Computed values

Formula  Symmetry  Method  Remark  Formation energy [eV/atom]
RbCdBiBr6  P312  WC  doubtful: it relaxed to a cell whose proportions differ from the given one's by over 8%  -1.32
Ni8N  Fm-3m  LAK  doubtful: it includes the strain energy of another functional's geometry  0.14
Sc3BiTe5Se  P21/m  DFT (r2SCAN)  -  -1.15
Ag4SiGeSe2Te4  Cm  DFT-PBEsol  -  -0.06
Ga2Al3B3As8  P-6m2  r2SCAN+D3(BJ)  -  0.36
PtNi3Ge2  P-6m2  PET-OMat-S (machine-learned potential)  -  -0.22
ordered CGe0.25Si1.75  P3m1  LAK  doubtful: it includes the strain energy of another functional's geometry  0.72
Ag2Au6InSb  C2  DFT-PBEsol  -  -0.06